Q: What does DFT (PBE) give for tetragonal HfWS8 [P422]?
A: The volume is 19.3 A^3/atom.

Task: estimate the r2SCAN+rVV10 result for rhombohedral ZnFeC2O6 [R-3].
Answer: volume 9.4 A^3/atom

Task: estimate the CHGNet 0.3.0 (machine-learned potential) result for tetragonal K2La2Ti3O10 [I4/mmm].
Answer: volume 13.5 A^3/atom

Q: What does MACE-MPA-0 (machine-learned potential) give for rhombohedral ScInAl2S6 [R3]?
A: The volume is 19.6 A^3/atom.